{"formula": "BaSn3S4", "sg": "Pm", "xc": "HSE06+D3", "enthalpy of formation [eV per atom]": -1.00}
{"formula": "Ti3ZnN", "sg": "Pm-3m", "xc": "r2SCAN", "enthalpy of formation [eV per atom]": -0.98}
{"formula": "Sc2PdGe", "sg": "Fm-3m", "xc": "r2SCAN", "G [GPa]": 37, "Young's modulus [GPa]": 101}
{"formula": "Ta9Nb18CuB36", "sg": "Imm2", "case": "no spin", "xc": "r2SCAN", "volume per atom [Å³ per atom]": 10.5}
{"formula": "Ag3Cu3P2S8", "sg": "P1", "case": "silver-site cobalt (CoAg)", "xc": "r2SCAN, against HSE06's band edges", "depth of the donor charge transition level from the CBM [eV]": 1.39, "acceptor CTL w.r.t. VBM [eV]": 2.23, "energy separation between the deepest defect level and the nearest band edge [eV]": 0.95}
{"formula": "alpha-RbN3", "sg": "I4/mcm", "xc": "r2SCAN", "enthalpy of formation [eV per atom]": -0.18, "measured": "formation enthalpy = -0.29 kJ/mol"}
{"formula": "Ca2Zn5Si", "sg": "Cmcm", "xc": "RPBE", "adsorption energy of CO calculated with the RPBE functional [eV]": -0.77}
{"formula": "In2Se2S", "sg": "Cc", "xc": "HSE06", "calculated smallest direct gap [eV]": 1.96, "calculated band gap with SOC [eV]": 1.90}
{"formula": "ZnAl2GeN4", "sg": "Pc", "xc": "r2SCAN", "magnetic moment per atom [μB/atom]": 0.00}
{"formula": "grattarolaite (Fe3O3(PO4))", "sg": "R3m", "case": "(11-20) surface plane", "xc": "r2SCAN", "ionization potential (IP) [eV]": 6.98}
{"formula": "YSb3Te6", "sg": "R3m", "case": "(10-17) surface plane", "xc": "r2SCAN", "surface energy σ [J/m²]": 0.35}
{"formula": "NdRh3Sb2", "sg": "C2/m", "xc": "r2SCAN", "enthalpy of formation [eV per atom]": -0.80}